First-principles data

r2SCAN+rVV10 predicts that TaNb2Te5 in C2221, No. 20 has a density of 8.01 g/cm³, an energy above competing phases of 29 meV/atom, a cohesive energy of 4.78 eV/atom and a states at Fermi level of 0.39 per eV per atom. r²SCAN gives K12Ga5Ge7H41 in Pm, No. 6 a volume of 15.8 Å³ per atom.